## electron-impact fragmentation of RuCl(OH) gas into the positive ion RuCl⁺ and the negative ion OH⁻
B2GP-PLYP-D3(BJ)//ωB97X-D3(BJ) results
remark: not checked against measurements
0 K thermochemical limit for the reaction: 10.22 eV

## gas-phase DEA reaction e⁻ + TeS → Te⁻ + S
r2SCAN-D4//ωB97X-D3(BJ) results
remark: not checked against measurements
0 K thermochemical limit for the reaction: 1.59 eV

## the gas-phase dissociative ionization e⁻ + ZnEt(NEt2) → Zn(NEt2) + C2H5⁺ + 2 e⁻
PBE0-D3(BJ)//ωB97X-D3(BJ) results
remark: not checked against measurements
0 K thermochemical limit for the reaction: 11.06 eV

## reaction SnH(OH)₂(g) + e⁻ → Sn(OH)₂⁺(g) + H⁻(g) + e⁻
r2SCAN-D4//ωB97X-D3(BJ) results
remark: not checked against measurements
0 K thermochemical limit for the reaction: 9.60 eV

## gas-phase ion-pair formation e⁻ + MoMe(CO)3 → Mo(CO)3⁺ + CH3⁻ + e⁻
PBE0-D3(BJ)//ωB97X-D3(BJ) results
remark: not checked against measurements
0 K thermochemical limit for the reaction: 9.81 eV

## dissociative ionization of gaseous H₂NCH₂CH₂NH₂ by electron impact to give NH₂CH₂CH₂ + NH₂⁺ + 2 e⁻, parent molecule: ethylenediamine
ωB97M-V//ωB97X-D3(BJ) results
0 K thermochemical limit for the reaction: 14.77 eV

## gas-phase dissociative electron attachment e⁻ + CF2CFCF2 → CF2=C=CF2 + F⁻, parent molecule: pentafluoroallyl radical
CCSD(T)//ωB97X-D3(BJ) results
remark: not checked against measurements
0 K thermochemical limit for the reaction: -0.72 eV

## the gas-phase ion-pair formation e⁻ + ZnF(acac) → Zn(acac)⁺ + F⁻ + e⁻, acac: acetylacetonato
PBE0-D3(BJ)//ωB97X-D3(BJ) results
remark: not checked against measurements
0 K thermochemical limit for the reaction: 8.77 eV